rhombohedral WMo2N6 (space group R32, No. 155) by AFQMC on the volume (with the RPA's size correction) → AFQMC equilibrium volume 9.38 Å³/atom, auxiliary-field quantum Monte Carlo correction to the volume -1.0 %, bulk modulus from auxiliary-field quantum Monte Carlo 351 GPa
orthorhombic InWN3 (space group Cmme, No. 67) by AFQMC on the volume (with the RPA's size correction) → AFQMC equilibrium volume 19.38 Å³/atom, auxiliary-field quantum Monte Carlo correction to the volume -0.9 %, bulk modulus from auxiliary-field quantum Monte Carlo 110 GPa